DFT results

PET-OMat-S (machine-learned potential) gives ZnCd3O4 (space group P-43m, #215) (+0.5% biaxial strain in the (111) plane) a strain energy per atom of 0.357 meV atom⁻¹ and a mean in-plane stress σ_∥ (positive = tensile) of 0.749 GPa.

PBE gives Sc2GeSiO7 (space group Cm, #8) (-1.6% biaxial strain in the (001) plane) (remark: doubtful: it includes the strain energy of another functional's geometry) a strain energy per atom of 10.03 meV atom⁻¹.

MACE-MPA-0 (machine-learned potential) gives Ga3AlP3As (space group Cm, #8) (+1.5% uniaxial strain along [010]) a strain energy per atom of 1.664 meV atom⁻¹ and a σ (uniaxial, tension positive) of 1.647 GPa.

PET-MAD-S 1.6 (machine-learned potential) predicts that Li4AgF5 (space group R-3m, #166) (+1% biaxial strain in the (0001) plane) has a strain energy per atom of 0.891 meV atom⁻¹ and a mean in-plane stress σ_∥ (positive = tensile) of 1.532 GPa.

PET-OMat-S (machine-learned potential) gives Si3GeO8 (space group Pmmm, #47) (+1% uniaxial strain along [100]) a strain energy per atom of 1.312 meV atom⁻¹ and a σ (uniaxial, tension positive) of 4.926 GPa.

PET-OMAD-S (machine-learned potential) predicts that Ti6InPb (space group P-6m2, #187) (-3% biaxial strain in the (11-20) plane) has a strain energy per atom of 6.667 meV atom⁻¹ and a mean in-plane stress σ_∥ (positive = tensile) of -2.841 GPa.

PET-OMat-S (machine-learned potential) predicts that ZrNbCN (space group P4/mmm) (+0.5% biaxial strain in the (001) plane) has a strain energy per atom of 1.069 meV atom⁻¹ and a mean in-plane stress σ_∥ (positive = tensile) of 2.852 GPa.

PET-OMAD-S (machine-learned potential) gives Y10Ge3Si3 (space group P-62m, #189) (-2.25% uniaxial strain along [0001]) a strain energy per atom of 3.684 meV atom⁻¹ and a σ (uniaxial, tension positive) of -2.189 GPa.

MACE-MPA-0 (machine-learned potential) predicts that AgAuSn (space group I4/mmm, #139) (-1.5% uniaxial strain along [110]) has a strain energy per atom of 0.987 meV atom⁻¹ and a σ (uniaxial, tension positive) of -1.018 GPa.

PBE predicts that Mo6PbSe4S4 (space group P-1, #2) (+1% biaxial strain in the (001) plane) has a strain energy per atom of 0.739 meV atom⁻¹ and a mean in-plane stress σ_∥ (positive = tensile) of 1.009 GPa.

PET-OMat-S+D3(BJ) (machine-learned potential) predicts that BaCaTi2O6 (space group Fm-3m) (+2.4% biaxial strain in the (001) plane, other dimensions held) has a strain energy per atom of 17.03 meV atom⁻¹ and a mean in-plane stress σ_∥ (positive = tensile) of 8.734 GPa.

PET-OMAD-S (machine-learned potential) predicts that SnSi3CGe3 (space group Pmm2, #25) (-3.6% biaxial strain in the (001) plane, other dimensions held) has a strain energy per atom of 32.77 meV atom⁻¹ and a mean in-plane stress σ_∥ (positive = tensile) of -8.231 GPa.